Simulation summary

Formula & Case & Theory & Remark & Coating-induced spin moment change of the ferromagnetic slab [μB per molecule] \\
\hline
adsorbate-free Co(0001) surface & ordered monolayer of the amine C12H27N (R-NH2 → RNH2*, R = dodecyl), surface density 5.44 molecules per nm², 2 in each cell & r²SCAN+rVV10 on rev-vdW-DF2 geometries & not checked against measurements; uncertain by about 0.2 μB & 0.0 \\